We ran harmonic transition-state theory on r²SCAN+rVV10//rev-vdW-DF2 on the reaction Ni(Me-amd)2* → Ni(Me-amd)* + Me-amd* on Al/Ni-terminated NiAl(110) precovered with 4.9 CN per nm² (1.64 nm² cell, Me-amd: N,N'-dimethylacetamidinate) (remark: the same calculation in rev-vdW-DF2 missed its lab check on clean surfaces' barriers; the saddle has no imaginary mode on a rigid slab; the barrier may be too low, as DFT didn't follow the whole path) and found that its log10 of the forward rate constant in s⁻¹ at 200 °C is 4.9, its log10 of the forward rate constant in s⁻¹ at 300 °C is 6.3, its log10 of the forward rate constant in s⁻¹ at 400 °C is 7.3 and its log10 of the reactive sticking probability at 300 °C, assuming no blocking by the layer is 0.0. We ran rev-vdW-DF2 on the reaction Hacac* → acac* + H* on Al/Cu-terminated η2-CuAl(001) (axes b < c < a) (Hacac: acetylacetone (enol), acac: acetylacetonate) (remark: this method missed its lab check; the surface itself rearranges) and found that its E_a from the adsorbed reactant is 0.79 eV and its saddle-point energy with respect to the gaseous reactant is -1.60 eV. We ran HSE06 on Fe replacing La in A-type lanthanum(III) oxide (net spin 7 μB at charge +2 and 6 μB at charge +1) and found that its mass-weighted lattice relaxation ΔQ between the +2 and +1 charge states is 6.11 amu^½ Å and its max. atomic displacement, +2/+1 is 0.75 Å. When a Ga atom (with a share of the trapped electrons; neighbours O at 1.89, 1.90 and 1.97 Å; nearest metal Zn at 2.47 Å; 3.17 Å from the defect) at interstitial H (charge -1; as a hydroxyl; nearest metals Zn at 2.5 Å, Ga at 2.5 Å, Zn at 2.6 Å, Zn at 2.7 Å and Zn at 3.0 Å) in amorphous GaZnO_x (Ga/Zn = 1/2) is calculated with LAK on r²SCAN geometries (remark: such values missed their lab check; a learned potential made the glass; metals trap two of the electrons, and in HSE06 such forms are almost never as stable as charge +1; includes a lasting rearrangement of the glass), the ⁷¹Ga quadrupole coupling constant (C_Q) is -22.9 MHz and the electric field gradient asymmetry parameter is 0.37. When decohesion at a (1̄11) layer of interstitial hydrogen atoms in HfO₂ (hafnium dioxide) (space group P2₁/c) (baddeleyite structure, axes a < b < c, β = 100°, 4.57 H per nm² or 2 per primitive cell of the plane, neutral cell, cut between atomic planes 0.67 Å apart, with O outermost on both sides, with H in the crystal before cleaving) is calculated with r²SCAN, the lower of the 2 distinct H Bader charges is -0.05 e, the higher of the 2 different partial charges on hydrogen from Bader analysis is 0.03 e, the minimum H-H distance is 0.741 Å and the elongation along the sheet normal is 0.06 Å. We ran r²SCAN molecular dynamics on the recoil ejection of SiH3 from the surface of H-terminated Si(100)-(2×1) (one H per dimer atom) after addition of 5.1 HCl per nm² (kick along the outward normal to the group SiH3 as a whole, which has 1 Si-Si bond to the surface and whose Si lies 2.39 Å below the highest atom, 1.18 nm² cell at 0 K, one trajectory after a recoil of 4.047 eV) and found that its kinetic energy of the SiH₃ centre-of-mass motion normal to the surface after 10.43 fs is 3.33 eV, its kinetic energy of the SiH₃ centre-of-mass motion normal to the surface after 23.01 fs is 2.17 eV, its kinetic energy of the SiH₃ centre-of-mass motion normal to the surface after 38.41 fs is 1.20 eV, its kinetic energy of the SiH₃ centre-of-mass motion normal to the surface after 62.61 fs is 0.48 eV, its kinetic energy of the SiH₃ centre-of-mass motion normal to the surface after 97.7 fs is 0.19 eV and its kinetic energy of the SiH₃ centre-of-mass motion normal to the surface after 147.89 fs is 0.15 eV. We ran B3LYP-D4/C-PCM on neutral Si–N hydrolysis of Si(OH)₃-NHSiH₃ (Si3N4 cluster model) in water (1 further explicit water, in pure water, associative path) (remark: this method missed its lab check; ωB97M-V's Si-N barriers are far below those from measured etch rates) and found that its Gibbs free energy increase at 25 °C between the two points that define the ωB97M-V barrier is 104.5 kJ/mol. When Sb replacing Ru in Al₃Ru₂ (space group I4/mmm) is calculated with r²SCAN, the q_Bader(Sb) is -1.12 e, the atomic magnetic moment of antimony is 0 Bohr magnetons, the Ω_rel is 11.8 Å³, the shortest Sb-Al interatomic distance is 2.75 Å and the shortest Sb-Ru interatomic distance is 2.80 Å. We ran HSE06-D3(BJ)//r²SCAN+rVV10 with a ωB97M-V cluster correction on the reaction O-Sn(iPr)(NMe2)2* + NH3 → O-Sn(iPr)(NH2)(NMe2)* + HNMe2 (co-reactant's ligand exchange; following O-H* + Sn(iPr)(NMe2)3 → O-Sn(iPr)(NMe2)2* + HNMe2; the grafted Sn is bonded to one O of the surface) on OH-terminated α-cristobalite SiO₂(101) with 4.9 OH nm⁻² as single silanols (1.63 nm² cell) (remark: not checked against measurements) and found that its adsorption energy E_ads of the reactant (negative = exothermic) is -0.67 eV, its final-state energy with the by-product desorbed, referenced to the isolated reactants is 0.18 eV, its pre-desorption reaction energy E_rxn (vs. separated reactants) is -0.32 eV and its volatile by-product desorption energy is 0.50 eV. We ran harmonic transition-state theory on r²SCAN+rVV10//rev-vdW-DF2 on the reaction cyclo[C(CHCH)CHCHCHCH]* → cyclo[C(CHC)CHCHCHCH]* + H* on Al/Ru-terminated RuAl(110) (remark: the same calculation in rev-vdW-DF2 missed its lab check on barriers; the slab's lower magnetic state isn't used) and found that its log10 of the forward rate constant in s⁻¹ at 200 °C is 9.0, its log10 of the forward rate constant in s⁻¹ at 300 °C is 9.7, its log10 of the forward rate constant in s⁻¹ at 400 °C is 10.3 and its lg(k_rev/s⁻¹) at 300 °C, site-normalised, unit coverages is 6.8. We ran r²SCAN with semicore states on an O atom (bonded to 2 In and 2 Ga at 1.84 to 2.32 Å) in amorphous InGaO_x (In/Ga = 1/2) (defect-free, quenched sample 3) (remark: such values missed their lab check; a learned potential made the glass) and found that its ¹⁷O quadrupolar coupling constant C_Q is 1.81 MHz. We ran GGA-PBEsol on the Ruddlesden–Popper (RP) compound Ca₄Zr₃O₁₀ ((001) film at -2% biaxial strain, space group P21/c, the ideal Ruddlesden-Popper cell's axes a ≤ b, single domain at 0 K and fixed strain) (remark: not checked against measurements; the Ruddlesden-Popper cell can't hold tilts that may lower it) and found that its effective dielectric constant perpendicular to the film plane over a ±1 MV/cm field range is 38.8, its out-of-plane induced polarization at 1 MV/cm is 3.35 μC/cm² and its out-of-plane energy storage density at 1 MV/cm is 1.66 J/cm³. We ran HSE06 on Nb replacing Zr neighboring Sc replacing Zr in baddeleyite (zirconium oxide) (charge +1, spin 1/2, about C1 symmetry, nucleus: O with 2 Zr at 2.05 Å and 1 Sc at 2.14 Å, 2.7 Å from the atom with the most spin) (remark: a lower, rearranged state exists) and found that its ¹⁷O HFC principal value A_ii (lowest in magnitude) is 0.55 MHz, its ¹⁷O HFC principal value A_ii (second largest in magnitude) is 0.86 MHz, its largest-magnitude principal value of the ¹⁷O hyperfine tensor is -22.2 MHz and its core-polarisation term of the isotropic ¹⁷O HFCC is 6.36 MHz. When Ge replacing Al neighboring Ti replacing Al in wurtzite aluminium nitride (space group P6₃mc) (charge +1, spin 1/2, about Cs symmetry, nucleus: Ge with 4 N at 1.86 to 1.89 Å, part of the defect, 3.24 Å from the atom with the most spin) is calculated with DD-PBE0 on HSE06 geometries, the e²qQ/h of ⁷³Ge is 10.1 MHz and the net spin within the atom's Voronoi cell is 0.011 electrons. We ran GGA-PBEsol on randomly distributed In_Al substitutional defects in Al₃Sc (scandium trialuminide) (space group Pm3̄m) (25.0 per 100 lattice sites, or 33% of the Al sites) and found that its closest In···In contact is 2.94 Å, its smallest separation between any indium atom and its nearest scandium neighbour is 2.90 Å, its smallest separation between any indium atom and its nearest aluminum neighbour is 2.88 Å, its closest Sc···Sc contact is 4.04 Å, its smallest separation between any scandium atom and its nearest aluminum neighbour is 2.85 Å and its closest Al···Al contact is 2.77 Å. When an O atom (bonded to 1 In and 2 Ga; 2.80 Å from the defect) at an O vacancy holding two H (charge 0; as two H on metals; the missing O was bonded to 2 In and 1 Ga; nearest metals Ga at 1.8 Å, In at 2.1 Å, In at 2.5 Å, Ga at 3.0 Å and Zn at 3.0 Å) in amorphous oxide with a metal composition of In:Ga:Zn = 2:3:1 is calculated with r²SCAN (remark: not checked against measurements; a learned potential made the glass; with the core hole its sign may differ), the O 1s binding energy shift in the initial-state approximation, relative to the O mean in the pristine film is 0.86 eV and the initial-state O 1s core-level shift (CLS) from the same atom's binding energy in the pristine structure is 0.35 eV.